* Hf5RhRu4 (P4/mmm), -1% biaxial strain in the (001) plane: r2SCAN (remark: doubtful) D(E) averaged from about 0.2 eV below to about 0.2 eV above EF 0.336 states/eV per atom, ΔE vs. the undeformed cell 4.901 meV per atom
* TiSn₃S₇Se (R3m), +2% uniaxial strain along [0001], other dimensions held: HSE06 calculated VBM–CBM gap 1.31 eV
* UAl2 (Fd-3m): HSE06 D(E) averaged from about 0.2 eV below to about 0.2 eV above EF 0.333 states/eV per atom, spin polarisation in the vicinity of the Fermi level -16.97 %, maximum site-projected spin moment 2.528 μB
* Hf₃V₂In₃ (Immm): PBEsol mean atomic volume 18.9 A^3/atom
* SrTa₂O₆ (P3̄1m), +2.4% biaxial strain in the (10-10) plane, other dimensions held: MACE-MPA-0+D3(BJ) (machine-learned potential) ΔE vs. the undeformed cell 11.58 meV per atom, mean in-plane stress σ∥ (positive = tensile) 4.998 GPa
* C12H12Cl4AuN2 (P-1), at 1.5 GPa: r2SCAN D(E) averaged from about 0.4 eV below to about 0.4 eV above EF 0.108 states/eV per atom
* PtNb2S4Se2 (C2/m), -2.4% biaxial strain in the (010) plane: r2SCAN+D3(BJ) mean atomic volume 19.3 A^3/atom
* Ba₂ScAuS₆ (Fm3̄m): MS-PBEl D(E) averaged from about 0.2 eV below to about 0.2 eV above EF 0.477 states/eV per atom